Simulation summary

compound	space group	system	method	remark	highest phonon wavenumber at q = 0 (without LO–TO splitting) [cm⁻¹]
hexagonal WMoSe₄	P6̄m2	-1% equibiaxial strain in (0001)	PBE+D3(BJ)	without LO-TO splitting	351